We ran DFT-PBEsol on YIrCoSi2 (I-4m2) and found that its lowest zone-center optical phonon frequency (negative if imaginary) is 141.9 cm-1, its basal-plane resistivity due to electron-phonon scattering at 300 K is 25.84 micro-ohm cm, its phonon-limited resistivity along the c axis at 300 K is 11.64 micro-ohm cm, its λ_e-ph is 0.303 and its electron mean free path λ (300 K) is 9.438 nm.
When TaVSn2 (I4mm) is calculated with DFT (LDA), the cell volume per atom is 20 Å³ per atom.
We ran DFT-HSE06 on Cs2AuAs (Cmcm) (remark: without LO-TO splitting) and found that its highest phonon wavenumber at q = 0 (without LO–TO splitting) is 199 cm-1.
When Ca2CN2O (R-3m) is calculated with MS1, the E_f is -1.6 eV atom⁻¹.
We ran DFT-r2SCAN on Ti3Mo3Ge2Si (P-62m) and found that its density of states within about 0.2 eV of the Fermi energy is 0.757 states/eV per atom.
We ran DFT-PBEsol on Pt10CuNi (Imm2) and found that its mixing energy relative to Pt5Ni and Pt5Cu in the P-62m structure is 0.636 meV atom⁻¹, its Poisson's ratio from the Hill-averaged bulk and shear moduli is 0.384, its polycrystalline longitudinal sound velocity is 4.229 km s⁻¹, its polycrystalline transverse sound velocity is 1.835 km s⁻¹ and its Debye temperature from elastic constants is 252.9 K.
When Cd3AlGa2Sb3Te3 (Cm) is calculated with DFT-r2SCAN, the harmonic average of the effective mass of holes over crystal directions is 0.116 m_0 and the mixing energy relative to CdAlSbTe and CdGaSbTe in the R3m structure is 0.845 meV atom⁻¹.
We ran DFT-r2SCAN on ordered Ga0.75Al0.25P0.5As0.5 (Fmm2) and found that its lattice parameter a is 7.865 Å, its cell parameter along the b axis is 7.867 Å, its lattice constant c is 11.13 Å, its mass per unit volume is 4.320 g/cm3, its mean nearest-neighbour distance is 2.395 Å and its shortest Ga–X distance (X in the first shell) is 2.381 Å.
When IrRhCuSi (F-43m) is calculated with DFT-HSE06, the E_f is -0.6 eV atom⁻¹.
We ran MS1 on AgCd2GaTe4 (I-42m) (-0.5% (001) biaxial strain) and found that its cell volume per atom is 33 Å³ per atom.
When InGa2BP4 (R3m) (constrained to the InGa2BAs4 lattice) is calculated with DFT-HSE06, the calculated E_g (direct) is 0.663 eV.
We ran DFT-PBEsol on CaIn2SnO6 (R3) (+1.5% biaxial strain in (10-10), no Poisson relaxation) and found that its static k value is 13.
When Mg3N2 (P63/mmc) (-2.25% biaxial strain in the (0001) plane) is calculated with HSE12, the cell volume per atom is 12 Å³ per atom.
When PdAgO2 (Pmmm) is calculated with BEEF-vdW (remark: without LO-TO splitting), the highest phonon wavenumber at q = 0 (without LO–TO splitting) is 503 cm-1.
We ran SevenNet-0+D3(BJ) (machine-learned potential) on SnBr2I2 (C2/c) (P = 1.5 GPa) (remark: without LO-TO splitting) and found that its highest phonon wavenumber at q = 0 (without LO–TO splitting) is 245 cm-1.
We ran r²SCAN+rVV10 on Fe5Ga (Cmmm) (-1.6% (001) biaxial strain) and found that its calculated bandgap is 0.0 eV.
When Cu2HfP2 (P-3m1) (at 4 GPa) is calculated with DFT-HSE06 (remark: without LO-TO splitting), the highest phonon wavenumber at q = 0 (without LO–TO splitting) is 366 cm-1.
When Mo3RhPt2 (P4/mmm) is calculated with HISS+SOC, the density of states within about 0.2 eV of the Fermi energy is 0.433 states/eV per atom.
We ran HSE03 on ordered HfSn0.5Ge0.5O4 (Cmm2) and found that its calculated bandgap is 4.0 eV.
When La3C (R-3m) (constrained to the Y3C lattice) is calculated with DFT-HSE06, the density of states within about 0.2 eV of the Fermi energy is 0.838 states/eV per atom and the average electron speed at the Fermi level is 3.421 10⁵ m/s.
We ran DFT-HSE06 on AgAuC2N2S2 (Pmn21) and found that its E_f is 0.3 eV atom⁻¹.
We ran DFT-HSE06 on CaCd2Zn2Te5 (R3m) (uniaxial strain ∥ [0001]: -0.75%) and found that its calculated bandgap is 1.6 eV.
When Ga3GeCN3 (Pm) (P = 3 GPa) is calculated with PET-OMat-S (machine-learned potential), the cell volume per atom is 12 Å³ per atom.
When YLi5F8 (I-4m2) is calculated with DFT-r2SCAN, the lowest zone-center optical phonon frequency (negative if imaginary) is 57.90 cm-1.
We ran DFT-HSE06 on RbCdYBrCl5 (P1) and found that its E_f is -2.0 eV atom⁻¹.
When TlSe-type In0.5Ga0.5Te (-2% (110) biaxial strain) is calculated with DFT-HSE06, the cell volume per atom is 30 Å³ per atom.
When BaSrCa2N8 (P2) is calculated with SevenNet-l3i5 (machine-learned potential), the polycrystalline transverse sound velocity is 2.350 km s⁻¹ and the Debye temperature from elastic constants is 313.4 K.
We ran DFT-r2SCAN on HfTiRu2 (Fm-3m) (+1.2% biaxial strain in the (001) plane) and found that its mass per unit volume is 11.15 g/cm3, its mean nearest-neighbour distance is 2.747 Å, its shortest Hf–X distance (X in the first shell) is 2.747 Å, its maximum distance from Hf to its first-shell neighbors is 2.747 Å and its lattice strain Δd/d_0 of the (001) planes is -0.605 %.
When CaAgSbO4 (I-4) is calculated with DFT-r2SCAN, the elastic tensor component C13 is 39.65 GPa, the elastic tensor component C33 is 30.44 GPa, the elastic tensor component C44 is 4.06 GPa, the Poisson's ratio from the Hill-averaged bulk and shear moduli is 0.447, the polycrystalline longitudinal sound velocity is 3.093 km s⁻¹ and the polycrystalline transverse sound velocity is 0.957 km s⁻¹.
When La3CSn (Pm-3m) is calculated with DFT-PBEsol, the λ_e-ph is 0.718 and the electron mean free path λ (300 K) is 2.368 nm.
When Co3Ag2Ni (C2/m) is calculated with BEEF-vdW, the total magnetic moment per atom is 0.9 μB per atom.
We ran MS-PBEl on Ti2Al3 (C2/m) and found that its E_f is -0.3 eV atom⁻¹.